DFT results

At the EAM (force field) level, monoclinic Cu₅Co₂ (space group C2/m) shows an isotropic shear modulus μ (Hill approximation) of 54.13 GPa, an aggregate Young's modulus Y (VRH) of 142.6 GPa, a Poisson's ratio (Hill) of 0.317, an aggregate compressional wave velocity VP of 4.773 km/s, a transverse acoustic velocity vT in polycrystalline form of 2.469 km/s and a θD^el of 363.1 K. According to MS-PBEl, trigonal Sn₃ZrS₅Te₃ (space group P3m1) has a near-Fermi-level density of states (DOS, window half-width ≈ 0.4 eV) of 0.244 states/eV per atom. According to DFT-PBEsol, Sr3Ir2Ga4 (space group C2/m) (remark: without LO-TO splitting) has a highest-frequency Γ mode without LO–TO splitting of 238 cm-1. At the DFT-r2SCAN level, the (100) surface plane of tetragonal Ga₂InPtLa (space group P4/nmm) (6.6-Å-thick slab) shows a mean nearest-neighbour (NN) spacing of 2.706 Å, a slab thickness between the outermost nuclei of 5.223 Å and a shortest interatomic distance of 2.475 Å.